Calculations on tin substituting for carbon in 3C-silicon carbide [F-43m] (charge +2, 2 unpaired electrons) with PBEsol (partly with r2SCAN force constants) + T-matrix (remark: not checked against measurements; the defect's scattering is probably a little low; a charged defect's resonance can depend on the cell's size; leaves out scattering by the defect's spin or reorientation; rough, as its electronic state depends on the k-points) yield a lowest resonant phonon-scattering frequency (sharp or broad, from the scattering phase shifts) of 3.0 THz.

Calculations on arsenic in an interstitial position in indium gallium zinc oxide (ZnInGaO4) [R3m] (ordered model, charge +3) with r2SCAN + T-matrix (remark: not checked against measurements; the defect's scattering is probably a little low; a charged defect's resonance can depend on the cell's size; the real, disordered material conducts heat much less well; rough, as an atom is too loosely held to be harmonic) yield a lowest resonant phonon-scattering frequency (sharp or broad, from the scattering phase shifts) of 0.54 THz.

With PBEsol (partly with r2SCAN force constants) + T-matrix, we obtain for hydrogen in an interstitial position in α-aluminum oxide [R-3c] (charge +1) (remark: not checked against measurements; the defect's scattering is probably a little low; a charged defect's resonance can depend on the cell's size) a lowest resonant phonon-scattering frequency (sharp or broad, from the scattering phase shifts) of 8.7 THz.